{"formula": "orthorhombic Mn5PdCo6", "sg": "Cmmm", "xc": "PBEsol", "net magnetic moment [μB/atom]": 1.7}
{"formula": "Ba2GaO4", "sg": "I4/mmm", "xc": "PBEsol", "formation energy [eV/atom]": -2.2}
{"formula": "tetragonal TaTi6", "sg": "I4/mmm", "xc": "HISS", "computed band gap [eV]": 0.0}
{"formula": "monoclinic Zr4IrPdP2", "sg": "Pm", "xc": "PET-OMat-S (machine-learned potential)", "formation energy [eV/atom]": -1.0}
{"formula": "Ga4SSe5", "sg": "C2/m", "xc": "r2SCAN", "formation energy [eV/atom]": -0.5}
{"formula": "orthorhombic Ti2Nb2FeAl7", "sg": "Imm2", "xc": "PBEsol", "computed band gap [eV]": 0.0}
{"formula": "cubic TiIrCoCu", "sg": "F-43m", "xc": "r2SCAN", "remark": "doubtful", "spin polarisation near the Fermi level [%]": -76.01}
{"formula": "orthorhombic Zn2OCl2", "sg": "Fddd", "case": "[001] axis strained uniaxially by +1%", "xc": "PBEsol", "volume [Å³/atom]": 17}
{"formula": "Cu2MoSe4", "sg": "I-42m", "case": "+1.2% shear strain between [100] and [001]", "xc": "LDA", "energy relative to the unstrained cell [meV/atom]": 0.109, "shear stress [GPa]": 0.140}
{"formula": "cubic Nb3Ru", "sg": "Pm-3n", "case": "[111] axis strained uniaxially by +0.5%", "xc": "r2SCAN", "volume [Å³/atom]": 17}
{"formula": "monoclinic Cu2HgSiSeTe3", "sg": "Cm", "case": "+1% (100) biaxial strain", "xc": "WC", "computed band gap [eV]": 0.0}
{"formula": "orthorhombic FeAlSi2", "sg": "Cmcm", "case": "+4.5% [001] uniaxial strain, lateral dimensions fixed", "xc": "TPSS", "computed band gap [eV]": 0.0}